First-principles data

PBEsol predicts that B2 CoAl has a N(E) within ~0.2 eV of E_F of 0.455 states/eV per atom and a Fermi-surface average of v_F of 3.103 10⁵ m/s.

PBE+U gives the rutile VO2 (100) surface (#136) (6.9 Å thick) (remark: doubtful) a N(E) within ~0.2 eV of E_F of 0.563 states/eV per atom.

RPBE gives the (001) surface of LaNiBN (P4/nmm) (14.9 Å film) a N(E) within ~0.2 eV of E_F of 0.555 states/eV per atom.

PBE predicts that the Nb2CN (100) surface (#44) (9.0 Å thick) has a N(E) within ~0.2 eV of E_F of 0.609 states/eV per atom.